First-principles data

When a bromine dopant on an oxygen site in monoclinic HfO2 (P21/c) (+1 charge state, on the oxygen site with 3 hafnium neighbors between 2.04 and 2.14 Å) is calculated with r2SCAN, the mean Bader charge on 2 Hf atoms at 2.5 Å from the defect centre is 2.55 e, the Q_O (Bader, single atom at r = 2.6 Å from the defect centre) is -1.29 e, the Q_Hf (Bader, single atom at r = 2.7 Å from the defect centre) is 2.60 e, the Bader charge on a single O atom at 2.7 Å from the defect centre, the lower of 2 distinct values there is -1.36 e, the q_Bader(O) for one atom 2.7 Å from the defect center (higher of 2 distinct values at this distance) is -1.30 e and the Q_O (Bader, single atom at r = 2.8 Å from the defect centre) is -1.35 e.